1. intermediate in the gas-phase exchange of ligands between AlCl3 and Al(C2H5)3 to give Al(C2H5)Cl2 and Al(C2H5)2Cl, S = 0, new bonds formed and old bonds not yet broken: ωB97X-D3(BJ) Al–Cl distance (bond broken in the reaction) 2.25 Å, Mayer bond order of the reaction's scissile Al–Cl bond 0.70, Al–C distance (bond broken in the reaction) 2.22 Å, Mayer bond order of the reaction's scissile Al–C bond 0.50, d(Al–C) for the bond formed by the reaction 2.05 Å, MBO of the Al–C bond that forms in the reaction 0.74